Simulation summary

Zr2TiN [Immm] by r²SCAN => Ti NQCC (absolute value) 53.2 MHz, frequency of the uppermost Ti NQR line 11.4 MHz, V$_{zz}$(N) -1.79 ×10²¹ V/m², electric field gradient asymmetry η at the nitrogen nucleus 0.20, N NQCC (absolute value) 0.883 MHz, frequency of the uppermost N NQR line 0.707 MHz
MnHfF$_{6}$ [No. 148] by GW (G0W0@r²SCAN) => theoretical band-gap energy 8.18 eV
HoP [No. 225] by r²SCAN => interband part of Im ε(ω) at a photon energy of 0.5 eV 0.91, interband part of Im ε(ω) at a photon energy of 0.75 eV 1.8, interband part of Im ε(ω) at a photon energy of 1 eV 9.2, interband part of Im ε(ω) at a photon energy of 1.25 eV 11, interband part of Im ε(ω) at a photon energy of 1.5 eV 12, interband part of Im ε(ω) at a photon energy of 2 eV 10
TlBa2PaO6 [C2/m] by r²SCAN => V$_{zz}$(Tl) -3.29 ×10²¹ V/m², electric field gradient asymmetry η at the thallium nucleus 0.09, V$_{zz}$(Ba) -6.72 ×10²¹ V/m², electric field gradient asymmetry η at the barium nucleus 0.61, Ba NQCC (absolute value) 38.4 MHz, frequency of the uppermost Ba NQR line 20.3 MHz
BaZnOS [No. 29] by r²SCAN => B$_{0}$ 45 GPa
Sr$_{2}$LaNpO$_{6}$ [No. 14] by r²SCAN+U => average QTAIM charge of Sr 1.61 e, average QTAIM charge of La 2.11 e, average QTAIM charge of Np 2.65 e, average QTAIM charge of O -1.33 e
TbRh4B4 (terbium rhodium boride) [P42/nmc, no. 137] by r²SCAN => avg. Bader vol. (Tb) 14.6 Å³, avg. Bader vol. (Rh) 14.7 Å³, avg. Bader vol. (B) 7.8 Å³
BaCuMg2Se4 [Cmcm] by r²SCAN => average volume per atom 23.6 Å³ per atom
LiSiF5 [C2/c] by r²SCAN => effective mass of electrons at an angle of 15° to the crystallographic c axis 0.64 m₀, effective electron mass at 15° to the a* axis 0.68 m₀, electron m* (∥ b) 0.71 m₀
FrLi$_{2}$Te$_{2}$ [No. 129] by r²SCAN+rVV10 => formation energy -1.06 eV/atom
Sr4Ti5Si4O22 [C2/m] by r²SCAN => density-of-states mass of conduction electrons 1.8 m₀, conduction band effective density of states N$_{c}$ at room temperature 6.2e+19 per cm³, gap to the next-higher conduction band 0.49 eV, hole effective mass 6.8 m₀, hole density-of-states effective mass 7.4 m₀, effective density of states at the valence band edge at room temperature 5.1e+20 per cm³
C16H32N8O4PtS4 [P-1] by r²SCAN+rVV10 => spin-orbit-corrected cohesive energy E$_{coh}$ 4.34 eV/atom
KUSiO$_{5}$(OH) [No. 4] by r²SCAN => average QTAIM charge of K 0.90 e, average QTAIM charge of U 3.09 e, average QTAIM charge of H 0.63 e, average QTAIM charge of Si 3.31 e, average QTAIM charge of O -1.32 e
CsLiScBr$_{5}$ [No. 15] by r²SCAN+rVV10 => distance between the nearest lithium and bromine atoms 2.50 angstrom, distance between the nearest scandium and bromine atoms 2.64 angstrom, distance between the nearest cesium and bromine atoms 3.47 angstrom
CaMg$_{14}$Sn [No. 38] by r²SCAN => avg. Bader vol. (Ca) 15.4 Å³, avg. Bader vol. (Mg) 21.5 Å³, avg. Bader vol. (Sn) 51.5 Å³
Sc$_{4}$Rh$_{7}$P$_{6}$ [No. 229] by r²SCAN => distance between the nearest rhodium and phosphorus atoms 2.45 angstrom, distance between the nearest scandium and rhodium atoms 2.80 angstrom